Calculations on the O-Mg pair (O$_\text{C}$–Mg$_\text{C}$) in diamond (C) with HSE06 yield a binding energy (positive if they attract) (Mg_C(+1) + O_C(+1) → Mg_C–O_C(+2)) of 4.20 eV, a binding energy (positive if they attract) (Mg_C(0) + O_C(+1) → Mg_C–O_C(+1)) of 5.11 eV, a binding energy (positive if they attract) (Mg_C(0) + O_C(0) → Mg_C–O_C(0)) of 5.80 eV, a binding energy (positive if they attract) (Mg_C(-1) + O_C(0) → Mg_C–O_C(-1)) of 5.74 eV and a binding energy (positive if they attract) (Mg_C(-2) + O_C(0) → Mg_C–O_C(-2)) of 4.72 eV.